* a-SiO₂ with 4.1 surface OH sites per nm², band of the O-C stretch of CH3 bonded to O (one mode per cell) at the reacting site after the step O-H* + SiMe3(OMe) → O-SiMe2(OMe)* + CH4, supercell cross-section 1.5 nm²: GGA-PBEsol (remark: not checked against measurements; one small patch, and a learned potential made the glass; the product may have lower forms) IR intensity per cell with the field normal to the surface 0.7 km/mol